Calculated properties

| crystal | symmetry | system | theory | remark | equilibrium activation energy for diffusion by the Si vacancy mechanism, relative to its most stable site (Nb-rich limit) [eV] | activation energy for Si-vacancy-mediated diffusion at equilibrium under Si-rich conditions, referenced to the most stable site [eV] |
|---|---|---|---|---|---|---|
| NbSi2 | P6222 | dissolved Zn, rich limits set by the pure elements or spontaneous vacancies, ignoring other compounds | r2SCAN | this method missed its lab check | 2.46 | 3.26 |